DFT results

compound  space group  system  method  remark  result
GaN  -  nickel substitutional on gallium (Ni_Ga), charge -1, spin 1, about C1 symmetry, nucleus: Ga with 4 N at 1.91 to 1.96 Å, 3.13 Å from the atom with the most spin  hybrid DFT (HSE06)  -  quadrupole coupling eQVzz/h of ⁶⁹Ga -10.0 MHz; field-gradient asymmetry η 0.06; net spin on the atom (in its Voronoi cell) 0.003 electrons; net s spin on the atom (in its PAW sphere) 0.001 electrons; net p spin on the atom (in its PAW sphere) 0.001 electrons; net d spin on the atom (in its PAW sphere) 0.001 electrons
InGaZnO₄  P2/m, no. 10  iron substitutional on gallium (Fe_Ga), Ga and Zn ordered in rows, charge 0, spin 5/2, about Cs symmetry, nucleus: Ga with 5 O at 1.87 to 2.17 Å, 3.31 Å from the atom with the most spin, mean of 2 alike  PBEsol on HSE06 geometries  -  quadrupole coupling eQVzz/h of ⁶⁹Ga 9.14 MHz; net spin on the atom (in its Voronoi cell) 0.009 electrons
beta-Ga₂O₃  -  pair made of a missing gallium atom and a fluorine substitutional on oxygen (v_Ga–F_O), charge +1, spin 3/2, on the Ga site with 4 O at a mean 1.84 Å and the O site with 3 Ga at a mean 1.91 Å, about Cs symmetry, nucleus: Ga with 6 O at 1.93 to 2.07 Å, 1.99 Å from the atom with the most spin, mean of 2 alike  r2SCAN on HSE06 geometries  the ground state is unsure  quadrupole coupling eQVzz/h of ⁶⁹Ga 9.88 MHz; net spin on the atom (in its Voronoi cell) -0.007 electrons